DFT results

Task: estimate the r²SCAN+rVV10//rev-vdW-DF2 result for cyclic CH(CH2CH3)CH2CH2CH2CH2 adsorbed on the Co(0001) surface (remark: the same calculation in rev-vdW-DF2 missed its lab check).
Answer: chemisorption or physisorption energy (negative if bound) -0.84 eV and formation energy relative to CH4(g) and H2(g) 4.43 eV

Q: What does optB88-vdW//rev-vdW-DF2 give for SiH3SiH2 adsorbed on Si-terminated tetragonal MoSi2(112) precovered with 19.4 Mo per nm² (1.24 nm² cell) (remark: the same calculation in rev-vdW-DF2 missed its lab check on clean surfaces; a pose with a barely broken bond is lower; an adsorbed state may be short-lived)?
A: The formation energy relative to SiH4(g) and H2(g) is -3.22 eV and the shift in adsorption energy vs. the clean surface (positive if weaker) is -2.28 eV.

Q: What does CCSD(T)//ωB97X-D3(BJ) give for the gas-phase ion-pair formation e⁻ + Sb(OEt)2 → Sb(OEt)⁻ + OEt⁺ (rearranged) + e⁻ (remark: not checked against measurements)?
A: The thermodynamic threshold (T = 0 K) is 8.06 eV.

Q: What does transition-state theory on r²SCAN+rVV10 give for the reaction O-H* + RuCpEt(CO)2 → O-Ru(C5H5)(CO)2* + C2H6 (RuCpEt(CO)2 = dicarbonyl(cyclopentadienyl)(ethyl)ruthenium) on O-covered TiN(111) (1 ML O in the sites the next N layer would occupy), 1/3 of the O carrying H (lateral cell area 0.93 nm², under 10 Pa of gas) (remark: this method missed its lab check on sticking probabilities; a structure isn't fully relaxed; with estimated vibrations)?
A: The log₁₀ of the net reaction rate per surface site (s⁻¹) at 150 °C, side reactions ignored is -24.3, the log₁₀ of the net reaction rate per surface site (s⁻¹) at 250 °C, side reactions ignored is -20.2, the log₁₀ of the net reaction rate per surface site (s⁻¹) at 350 °C, side reactions ignored is -17.4 and the log₁₀ of the net reaction rate per surface site (s⁻¹) at 450 °C, side reactions ignored is -15.3.

Task: estimate the r²SCAN+rVV10 on rescaled r²SCAN geometries result for O trapped at a vacancy of C in TaC (space group Fm-3m) (remark: not checked against measurements).
Answer: log10 of the vacancy-to-host-atom ratio at which half of the oxygen is trapped at 100 °C -69.1, log10 of the vacancy-to-host-atom ratio at which half of the oxygen is trapped at 400 °C -38.4 and log10 of the vacancy-to-host-atom ratio at which half of the oxygen is trapped at 800 °C -24.3

Task: estimate the transition-state theory on optB88-vdW//r²SCAN+rVV10 result for the reaction Mo(C6H6)2 → C12H11Mo* + H* (by C-H scission) at a full inhibitor layer of acetylacetone (enol) (bound by Hacac → C5H7O2* + ½ H2; 3.3 per nm²), less one molecule per cell, on pristine Mo(110) (lateral cell area 1.54 nm², under 10 Pa of gas) (remark: not checked against measurements; a spectator ligand has slipped on or left its metal; a structure isn't fully relaxed; assumes that the H is carried off; from a constrained structure, not a true saddle; with estimated vibrations).
Answer: log₁₀ of the net reaction rate per surface site (s⁻¹) at 150 °C, side reactions ignored -16.8, log₁₀ of the net reaction rate per surface site (s⁻¹) at 250 °C, side reactions ignored -13.8 and log₁₀ of the net reaction rate per surface site (s⁻¹) at 350 °C, side reactions ignored -11.7

Task: estimate the rev-vdW-DF2 result for the band of the O-H stretch of weakly hydrogen-bonded OH bonded to two Al (mixed with the O-H stretch of hydrogen-bonded OH bonded to two Al; one mode per cell) at the reacting site before the step O-H* + O-MoF5* → (O)2MoF4* + HF (earlier: MoF6 binds at O-H and loses F as HF) on hydroxylated α-Al2O3(0001) with a bridging OH density of 15.3 nm⁻² (1.4 nm² per periodic cell) (remark: not checked against measurements).
Answer: infrared intensity per cell for polarization perpendicular to the surface 32 km/mol

Q: What does optB88-vdW//rev-vdW-DF2 give for protonation of adsorbed acac by H2O* to form Hacac* and OH* on Ru(10-15) (Hacac: acetylacetone (enol), acac: acetylacetonate) (remark: the same calculation in rev-vdW-DF2 missed its lab check)?
A: The activation barrier from reactants adsorbed at infinite separation is 0.45 eV.

Q: What does PBEsol ΔSCF on r²SCAN+rVV10 geometries give for a C atom (in a molecule with no bond to the surface; bonded to H and 2 C; one of 2 alike) of intact adsorbed pyrrole on SiO2(101) (α-cristobalite, single SiOH: 4.9 nm⁻²) (surface coverage 0.61 nm⁻²) (remark: not checked against measurements)?
A: The core-level C 1s binding-energy shift (relative to C bonded to H and 2 C in gaseous pyrrole) is -0.03 eV.

Q: What does HSE06-D3(BJ)//r²SCAN+rVV10 give for the etch reaction LaCl3(s) + CH4(g) → LaCl2(CH3)(g) + HCl(g) of LaCl3 (bulk) (space group P63/m) (remark: only r2SCAN+rVV10 has a lab check's verdict)?
A: The energy of the overall reaction per atom removed is 6.35 eV.

Task: estimate the PBE0-D3(BJ)/SMD//B3LYP-D4 with 12 explicit outer waters result for the aqueous equilibrium [Bi(H2O)8]³⁺ + C2H4O7P2⁴⁻ ⇌ [Bi(C2H5O7P2)(OH)(H2O)4]⁻ + 3 H2O (ligand, in any protonation state: 1-hydroxyethane-1,1-diphosphonate) (remark: the same calculation in ωB97M-V/SMD missed its lab check; the method's mean absolute error on like measurements is 2.2 log units).
Answer: log10 of the stability constant at 25 °C 23.3

Task: estimate the dielectric-dependent range-separated hybrid r²SCAN result for Ag on Mo's site in free-standing monolayer 2H-MoS2.
Answer: lowest-energy charge state for a mid-gap Fermi level 0.00 e, most positive thermodynamically stable charge 1 e and minimum stable charge state -1 e

Q: What does r2SCAN give for w-GaN:La with La at 8.33% of cation sites ((0001) film, +1% biaxial strain, one Ga44La4N48 SQS, single-domain) (remark: the same calculation in r2SCAN+rVV10 missed its lab check)?
A: The clamped-film piezoelectric coefficient d33,f along the film normal is 3.07 pm/V.

Q: What does HSE06 give for regular Zn–O bond near the interface between amorphous InGaZn4O7 and amorphous HfO2 on top of it (1.9 Å into the amorphous InGaZn4O7 from interface 2, total charge 0, reaction: Zn-O + H2 → Zn-H + H-O) (remark: one path at one site in one model; may include a change elsewhere in the stack; not checked against measurements)?
A: The E_IS − E(site⁰) − E(H2, gas) is 0.22 eV, the TS energy referenced to the separated reactants, neutral site and gas-phase H2 is 0.94 eV and the ΔE_FS vs. neutral site + H2(g) is 0.73 eV.

Q: What does RPBE//r²SCAN+rVV10 give for the reaction N-H* + MoO2Cl2 → N-MoO2Cl* + HCl (first ligand exchange) on aminated monoclinic HfO2(001), with 3.8 bridging NH2 and 3.8 bridging OH per nm² (in-plane supercell area 1.06 nm²) (remark: r2SCAN+rVV10 missed its lab check on barriers; a higher saddle may lie on the way; a lower path may exist)?
A: The E_a from the adsorbed state is 1.25 eV, the apparent barrier referenced to separated reactants is 1.20 eV, the reverse barrier from an intermediate is 0.61 eV and the maximum uphill energy along the full pathway through desorption, from any state to any later one is 1.25 eV.

Task: estimate the optB88-vdW//r²SCAN+rVV10 result for the reaction [C2H5O]* + Ru(tmm)(CO)3 → [C2H5O]Ru(tmm)(CO)2* + CO (Ru(tmm)(CO)3 = tricarbonyl(trimethylenemethane)ruthenium) at a full inhibitor layer of ethanol (bound by EtOH + OH* → C2H5O* + H2O; 4.1 per nm²) on amorphous TiO2 surface with an OH density of 4.1 nm⁻² (in-plane cell area 1.46 nm²) (remark: not checked against measurements; one patch of a glass that a learned potential made).
Answer: reaction energy to the adsorbed products, relative to the separated reactants 0.46 eV